Sc₄RhPdGa₂ intermetallic (R3̄m, #166) was studied in r2SCAN, where its modulus of rigidity (G) equals 39.5 GPa, its modulus of elasticity equals 106 GPa, its Poisson's ratio equals 0.34, its density ρ equals 6.08 g cm⁻³, its bulk modulus equals 109 GPa and its A^U equals 0.75.